Simulation summary

We ran DFT (r2SCAN) on trigonal palladium platinum silver sulfide (Pd3PtAg2S6) (space group P-3m1) (remark: without LO-TO splitting) and found that its highest zone-center phonon frequency is 339 cm⁻¹. We ran DFT-PBEsol on cubic perovskite F3MgTl (P = 2 GPa) (remark: without LO-TO splitting) and found that its highest zone-center phonon frequency is 418 cm⁻¹. We ran SevenNet-0 (machine-learned potential) on cubic platinum germanide (PtGe) (space group P2_13) (remark: without LO-TO splitting) and found that its highest zone-center phonon frequency is 167 cm⁻¹. We ran DFT-PBEsol on Sr8RuPt3 (space group Pm-3m) (remark: without LO-TO splitting) and found that its highest zone-center phonon frequency is 153 cm⁻¹. When monoclinic ordered Hg0.5Cd0.5Se0.75Te0.25 (space group Pm) ((100) plane strained biaxially by +0.75%) is calculated with Stillinger-Weber (force field) (remark: without LO-TO splitting), the highest zone-center phonon frequency is 237 cm⁻¹. We ran DFT (r2SCAN) on tetragonal vanadium nitride (VN) (space group I4_1md) (remark: without LO-TO splitting) and found that its highest zone-center phonon frequency is 687 cm⁻¹. When tetragonal intermetallic ScZrBi (space group P4/nmm) is calculated with DFT-PBEsol (remark: without LO-TO splitting), the highest zone-center phonon frequency is 236 cm⁻¹. When trigonal AsGa6P4Sb (space group P3m1) is calculated with GFN1-xTB (tight binding) (remark: without LO-TO splitting), the highest zone-center phonon frequency is 334 cm⁻¹.